HfZrSi₂C₄ (P3m1), (0001) in-plane biaxial strain of +4.5%, no out-of-plane cell relaxation by hybrid DFT (HSE06) -> calculated Eg 1.8 eV
AlSiSb (P3m1), (112̄0) in-plane biaxial strain of +3%, no out-of-plane cell relaxation by hybrid DFT (HSE06) -> calculated Eg 0.4 eV
Pb5Se4Te (P63/mmc) by hybrid DFT (HSE06) -> calculated Eg 1.3 eV
CuTiO₃ (P1̄) by hybrid DFT (HSE06) -> calculated Eg 3.4 eV
PbFBr (Cmcm), started as Cmcm by r2SCAN+rVV10 -> calculated Eg 3.3 eV
CSe₂ (P4₂/mnm), at a pressure of 3 GPa by r2SCAN+rVV10 -> calculated Eg 1.5 eV
Bi₂Si₃O₉ (P6₃/m) by evGW0@PBEsol -> calculated Eg 5.7 eV
pyrochlore In₂Si₂O₇ by hybrid DFT (HSE06) -> calculated Eg 3.8 eV
Sn₃S₃Se₂Te (P3m1), biaxial ε∥ = +0.8%, (0001) plane by r2SCAN+rVV10 -> calculated Eg 0.0 eV
VO₂ (I4₁/amd) by optB86b-vdW -> calculated Eg 0.0 eV [expt.: VO2 (P21/c): band gap 0.7 eV (300 K)]
scheelite ZrGeO₄, +4.5% shear deformation between [100] and [001] by hybrid DFT (HSE06) -> calculated Eg 5.8 eV
CoNiCu (I4mm) by DFT (LDA) -> calculated Eg 0.0 eV
Co₂Ag₂Cu₃ (Cm) by hybrid DFT (HSE06) -> calculated Eg 0.0 eV
Ti₆In₂N (P3̄m1), at a pressure of 1.5 GPa by hybrid DFT (HSE06) -> calculated Eg 0.0 eV
Sc₂HfO (P6₃/mmc) by DFT (r2SCAN) -> calculated Eg 0.0 eV
PtGeF₄ (Pmn2₁), fixed NiGeF₄ cell by DFT (PBEsol) -> calculated Eg 0.0 eV